Calculated properties

| Crystal | Symmetry | System | Theory | Result |
|---|---|---|---|---|
| B2 TaMo | - | - | PBEsol | ΔHf -0.2 eV/atom |
| Cd8 S3 Se1 Te4 | Pm, no. 6 | under 2 GPa | Stillinger-Weber (force field) | V/N 28 Å³ per atom |
| As1 Co3 P2 Sc6 | C2, no. 5 | under 10 GPa | HSE06 | calculated energy gap 0.0 eV |
| Cu3AgIn5 intermetallic | I-4m2, no. 119 | - | PET-OMat-S (machine-learned potential) | minimum optical phonon frequency ω_min at the Γ point (imaginary modes negative) 45.06 cm^-1 |